{"formula": "cesium tetrachloroplatinate", "sg": "P4/mmm", "case": "gallium at the platinum position (Ga_Pt), substituted fraction x = 1/4", "xc": "DFT-r2SCAN", "ΔE_sub [eV]": -0.25}
{"formula": "B1 Fe2 Rh6", "sg": "Fm-3m", "case": "carbon at the boron position (C_B), substituted fraction x = 1/4", "xc": "DFT-PBEsol", "near-Fermi-level density of states (DOS, window half-width ≈ 0.4 eV) [states/eV per atom]": 0.927, "spin polarization ratio near the Fermi energy [%]": -7.26, "maximum site-projected spin moment [μB]": 3.297}
{"formula": "La3Cu2Zn7", "sg": "C2/m", "case": "(100) surface, 13.2 Å film", "xc": "DFT-PBEsol", "surface energy [J m⁻²]": 1.05}
{"formula": "Hg4S2SeTe", "sg": "Pmm2", "case": "Cl substituting for Se, 1 in 4", "xc": "N12", "calculated E_gap (HOMO-LUMO) [eV]": 0.000}
{"formula": "Ga1 Ni1 Ta1", "sg": "P31m", "xc": "DFT (LDA)", "near-Fermi-level density of states (DOS, window half-width ≈ 0.4 eV) [states/eV per atom]": 0.593}
{"formula": "eulytite (bismuth orthosilicate)", "case": "vanadium at the silicon position, substituted fraction x = 1/6", "xc": "BEEF-vdW", "total spin magnetic moment of the cell [μB]": 1, "maximum site-projected spin moment [μB]": 0.876}
{"formula": "(001) Nb11 W1 surface", "sg": "Immm", "case": "4.9 Å slab", "xc": "DFT-PBEsol", "near-Fermi-level density of states (DOS, window half-width ≈ 0.2 eV) [states/eV per atom]": 0.822}
{"formula": "Bi3 P1 S3", "sg": "P21/m", "case": "antimony at the sulfur position (Sb_S) (site 2 of 3), substituted fraction x = 1/12", "xc": "DFT-r2SCAN", "remark": "doubtful: the cells may differ in a second way, such as a distortion that only some of them made, so their differences needn't come from the stated change", "length of lattice vector a [Å]": 8.282, "b lattice parameter [Å]": 4.064, "cell length c [Å]": 11.57, "mean dopant–neighbour distance over the 3 closest atoms [Å]": 3.013, "relative change in volume per atom [%]": 1.287}
{"formula": "(110) As1 Ni1 O4 surface", "sg": "I41md", "case": "13.2 Å slab", "xc": "r²SCAN+rVV10", "total magnetic moment per atom [μ_B/atom]": 0.17}
{"formula": "Co3 Cu4", "sg": "R3m", "xc": "DFT-r2SCAN", "near-Fermi-level density of states (DOS, window half-width ≈ 0.2 eV) [states/eV per atom]": 0.497, "spin polarization ratio near the Fermi energy [%]": -45.81, "maximum site-projected spin moment [μB]": 1.922}
{"formula": "Al1 La3 O1", "sg": "Pm-3m", "case": "neutral aluminum-on-lanthanum antisite defect (Al_La), 40-atom supercell", "xc": "AM05", "near-Fermi-level density of states (DOS, window half-width ≈ 0.4 eV) [states/eV per atom]": 0.730}
{"formula": "Co1 Te1 Y3", "sg": "P21/m", "xc": "HSE12s", "near-Fermi-level density of states (DOS, window half-width ≈ 0.4 eV) [states/eV per atom]": 0.574}
{"formula": "Ga1 In1 S1 Te1", "sg": "R3m", "case": "atomically thin sheet, 2-layer", "xc": "rVV10", "remark": "doubtful", "E_vac − E_CBM [eV]": 5.46}
{"formula": "(110) Au1 Sn1 surface", "sg": "P4/mmm", "case": "14.6 Å slab", "xc": "PBEsol+D3(BJ)", "near-Fermi-level density of states (DOS, window half-width ≈ 0.2 eV) [states/eV per atom]": 0.421}
{"formula": "LaIr2GeP", "sg": "P4/nmm", "case": "neutral Ir vacancy (5-fold site), 30-atom cell", "xc": "DFT-PBEsol", "near-Fermi-level density of states (DOS, window half-width ≈ 0.4 eV) [states/eV per atom]": 0.518}
{"formula": "(010) scandium(III) telluride surface", "sg": "C2/c", "case": "6.1 Å slab", "xc": "DFT-HSE06", "calculated direct gap E_g,dir [eV]": 1.685}